{"formula": "IrF2_ads + H_ads → IrF_ads + HF_ads over IrSi(011) with Si termination (cell axes b < a < c)", "xc": "RPBE//rev-vdW-DF2", "remark": "an earlier saddle may be higher", "activation barrier from the separately adsorbed reactants [eV]": 0.19}